At the HSE06 hybrid DFT level, a Si dangling bond (backed by three C) near the interface of SiO2 on the polar faces of 4H-SiC (model 3) (0.6 Å into the 4H-SiC from interface 1, the Si face, (0001), of 4H-SiC against SiO2, total charge 0, reaction: Si• + H2 → Si-H + H) (remark: one path at one site in one model; this method missed its lab check) shows a reaction energy referenced to isolated reactants, with the products fully separated of 0.66 eV.

At the HSE06 hybrid DFT level, a Ge dangling bond (backed by two Si and one Ge) near the interface of SiO2 on relaxed Si0.5Ge0.5(001) (0.9 Å into the Si0.5Ge0.5 from interface 1, total charge 0, reaction: Ge• + H2 → Ge-H + H) (remark: one path at one site in one model; this method missed its lab check) shows a reaction energy referenced to isolated reactants, with the products fully separated of 1.27 eV.